Calculated properties

We ran r²SCAN+rVV10 on La substituting for Hf at the 180° domain wall on (100) in ferroelectric orthorhombic (Pca2_1) HfO$_2$ (defect of charge -1 at (0.5, 0, 0.5) in paraelectric parent coordinates, one per 51 Å² of wall, tetragonal pattern unreversed, polar layers unshifted) (remark: not checked against measurements; uncorrected for its images' field, which can attract the wall) and found that its unsigned energy difference of the defect between the two domains is 0.004 eV. We ran LDA on r²SCAN+rVV10 geometries on La in place of Hf paired with a vacancy of O at the 180° domain wall on (100) in polar orthorhombic (Pca21) Hf0.5Zr0.5O2 (with the tetragonal pattern kept and the polar layers in register, cations ordered in planes that alternate along c, charge +1, defect at (0, 0, 0) and (0.25, -0.25, -0.25) of the non-polar parent's cell, 3-fold O site, one defect per 51 Å² of wall) (remark: not checked against measurements; uncorrected for its images' field, which can attract the wall) and found that its unsigned energy difference of the defect between the two domains is 0.783 eV. We ran LDA on r²SCAN+rVV10 geometries on a vacancy of O at the 180° domain wall on (100) in polar orthorhombic (Pca21) Hf0.5Zr0.5O2 (with the tetragonal pattern reversed and the polar layers in register, cations ordered in planes that alternate along c, charge 0, defect at (0.25, 0.75, 0.25) of the non-polar parent's cell, 3-fold O site, one defect per 51 Å² of wall) (remark: not checked against measurements; the two domains differ here, though by symmetry they shouldn't) and found that its unsigned energy difference of the defect between the two domains is 0.072 eV. When yttrium replacing hafnium paired with a vacancy of oxygen at the 180-degree domain wall on (100) in polar orthorhombic (Pca21) Hf$_{0.5}$Zr$_{0.5}$O$_2$ (tetragonal displacement pattern reversed, zero shift between polar layers, layered cation ordering alternating along the c axis, defect pair with q = +1 at (0, 0, 0) and (0.25, -0.25, -0.25) in nonpolar parent coordinates, O site of coordination number 3, areal pair density 1/(51 Å²) on the wall) is calculated with r²SCAN on r²SCAN+rVV10 geometries (remark: not checked against measurements; the defect changes its form as the wall passes; uncorrected for its images' field, which can attract the wall), the unsigned energy difference of the defect between the two domains is 0.136 eV. When Al in place of Hf at the 180° domain wall on (100) in polar orthorhombic (Pca21) HfO2 (with the tetragonal pattern kept and the polar layers in register, charge -1, defect at (0.5, 0, 0.5) of the non-polar parent's cell, one defect per 51 Å² of wall) is calculated with r²SCAN on r²SCAN+rVV10 geometries (remark: not checked against measurements; uncorrected for its images' field, which can attract the wall), the unsigned energy difference of the defect between the two domains is 0.003 eV. We ran HSE06 on r²SCAN+rVV10 geometries on Si substituting for Hf at the 180° domain wall on (010) in ferroelectric orthorhombic (Pca2_1) HfO$_2$ (defect of charge 0 at (0, 0, 0) in paraelectric parent coordinates, one per 53 Å² of wall, tetragonal pattern unreversed, polar layers unshifted) (remark: not checked against measurements) and found that its unsigned energy difference of the defect between the two domains is 0.000 eV. We ran PBEsol on r²SCAN+rVV10 geometries on aluminum replacing zirconium paired with a vacancy of oxygen at the 180-degree domain wall on (010) in polar orthorhombic (Pca21) ZrO$_2$ (wall conserving the tetragonal pattern and polar-layer registry, q = +1 complex involving a 3-coordinate O site, at (0, 0, 0) and (-0.25, -0.25, 0.25) in the paraelectric parent cell, one per 54 Å² of wall) (remark: not checked against measurements; uncorrected for its images' field, which can attract the wall) and found that its unsigned energy difference of the defect between the two domains is 0.101 eV. When Si in place of Hf at the 180° domain wall on (100) in polar orthorhombic (Pca21) Hf0.5Zr0.5O2 (with the tetragonal pattern kept and the polar layers in register, cations ordered in planes that alternate along c, charge 0, defect at (0, 0, 0) of the non-polar parent's cell, one defect per 51 Å² of wall) is calculated with r²SCAN+rVV10 (remark: not checked against measurements; the defect partly reverses its neighbours), the unsigned energy difference of the defect between the two domains is 0.015 eV. We ran HSE06 on r²SCAN+rVV10 geometries on a vacancy of O at the 180° domain wall on (100) in polar orthorhombic (Pca21) HfO2 (with the tetragonal pattern kept and the polar layers in register, charge 0, defect at (0.25, 0.75, 0.25) of the non-polar parent's cell, 3-fold O site, one defect per 51 Å² of wall) (remark: not checked against measurements) and found that its unsigned energy difference of the defect between the two domains is 0.001 eV. We ran PBEsol on r²SCAN+rVV10 geometries on Hf substituting for Zr at the 180° domain wall on (100) in ferroelectric orthorhombic (Pca2_1) ZrO$_2$ (defect of charge 0 at (0, 0, 0) in paraelectric parent coordinates, one per 51 Å² of wall, tetragonal pattern unreversed, polar layers unshifted) (remark: not checked against measurements) and found that its unsigned energy difference of the defect between the two domains is 0.001 eV. We ran PBEsol on r²SCAN+rVV10 geometries on N substituting for O at the 180° domain wall on (010) in ferroelectric orthorhombic (Pca2_1) Hf$_{0.5}$Zr$_{0.5}$O$_2$ (with the tetragonal pattern kept and the polar layers in register, cations ordered in planes that alternate along c, at -2% biaxial strain across the polar axis, charge -1, defect at (0.25, 0.75, 0.25) of the non-polar parent's cell, 3-fold O site, one defect per 53 Å² of wall) (remark: not checked against measurements; the periodic cell distorts the wall's potential step; uncorrected for its images' field, which can attract the wall) and found that its unsigned energy difference of the defect between the two domains is 0.071 eV. We ran r²SCAN+rVV10 on aluminum replacing hafnium paired with a vacancy of oxygen at the 180-degree domain wall on (010) in polar orthorhombic (Pca21) Hf$_{0.5}$Zr$_{0.5}$O$_2$ (wall retaining the tetragonal pattern and polar-layer alignment, layer-by-layer cation order along [001], q = +1, defect at reduced coordinates (0, 0, 0) and (0.25, -0.25, 0.25) of the nonpolar parent structure, 3-fold oxygen site, 53 Å² of wall per defect) (remark: not checked against measurements; the defect partly reverses its neighbours; uncorrected for its images' field, which can attract the wall) and found that its unsigned energy difference of the defect between the two domains is 0.647 eV.